Computed values

formula  symmetry  case  functional  remark  result
Ni4Ru4WMo  Amm2, No. 38  -  MACE-MPA-0 (machine-learned potential)  -  arithmetic mean of the Voigt and Reuss shear moduli 97.89 GPa; Hill-averaged Young's modulus 260.6 GPa; ω_max(Γ) of the simulation cell 221.0 cm⁻¹; ΔH_mix relative to MoRu2Ni2 (I4mm) and WRu2Ni2 (I4mm) -1.031 meV per atom; Poisson's ratio (Voigt–Reuss–Hill average) 0.331; longitudinal sound velocity vl (polycrystalline) 5.805 km/s
Fe2MgBa3O9  P-3m1, No. 164  manganese incorporated on the iron sublattice, 1/6 substitution  r²SCAN+rVV10  -  computed largest energy gap near the Fermi level 0.782 eV; computed E_gap (HOMO-LUMO) 0.000 eV
BiZnFr  P-6m2, No. 187  -  DFT-r2SCAN  -  computed band gap Eg 0.00 eV
AuGaSe2  P42/m  (101) surface, 13.2 Å film  HSEsol  -  ionisation energy 6.59 eV
Pd2Li  Fd-3m, No. 227  neutral vacancy on the lithium sublattice, 24-atom supercell, Li-rich conditions  LAK  doubtful: it includes the strain energy of another functional's geometry  energy of formation 1.89 eV
Bi2Ba4S(001) surface  C2/m, No. 12  8.4-Å-thick slab  WC  -  computed band gap Eg 0.72 eV
YKSiS4  P2_1, No. 4  -  MACE-MPA-0 (machine-learned potential)  -  formation energy -1.44 eV atom⁻¹
Ca3Mg2Au3  P-31m  neutral Ca-on-Au antisite, 48-atom cell  r²SCAN+D3(BJ)  -  electronic DOS in a window of about ±0.4 eV centered on the Fermi energy 0.513 states/eV per atom
Al2In3P3Sb2(11-20) surface  R3m, No. 160  8.4-Å-thick slab  AM05  doubtful: it includes the strain energy of another functional's geometry  surface energy γ 0.49 J m⁻²
InTlF3(010) surface  C2/m, No. 12  6.5-Å-thick slab  DFT (LDA)  -  electron affinity (EA) 3.91 eV
CdI2-type VBr2  -  ultrathin sheet, 4L  LAK  not the ground state  computed band gap Eg 2.51 eV
Rb3TaS2Se2  Fmm2  -  AM05  -  atomic volume 35.2 A^3/atom
Sn2ZnLu  -  slab model of the (100) surface, with a thickness of about 8 Å  WC  doubtful  electronic DOS in a window of about ±0.2 eV centered on the Fermi energy 0.620 states/eV per atom
Hf6Al2N  Fm-3m  -  DFT-r2SCAN  -  formation energy -0.59 eV atom⁻¹
CsIF  I4/mmm  (110) surface, 12.3 Å film  PBEsol+D3  -  ionisation energy 4.92 eV
ZrNiAl-type SnPdLa(10-10) surface  -  19.7-Å-thick slab  HISS  -  workfunction 2.71 eV